formula  system  theory  Sn 5p contribution to the orbital occupied by the extra electron at the optimized anion geometry [%]  Sn 5s contribution to the orbital occupied by the extra electron at the optimized anion geometry [%]  H 1s contribution to the orbital occupied by the extra electron at the optimized anion geometry [%]  C 2p contribution to the orbital occupied by the extra electron at the optimized anion geometry [%]  r_rms of the extra electron's orbital in the relaxed anion [Å]
gaseous SnH2Me  name: dihydrido(methyl)tin  ωB97M-V//ωB97X-D3(BJ)  62  21  10  6  2.0